{"formula": "SnS-type single-layer SnSiSSe (top sublayer Si + Se, bottom sublayer Sn + S)", "case": "whole-layer polarization reversal at constant lattice, s the path length counting all atoms", "xc": "r2SCAN+rVV10", "remark": "not checked against measurements", "polar displacement of the metals along the armchair axis at s = 1.87 Å [Å]": -0.38, "polar displacement of the metals along the armchair axis at s = 2.09 Å [Å]": -0.50, "polar displacement of the metals along the armchair axis at s = 2.29 Å [Å]": -0.63}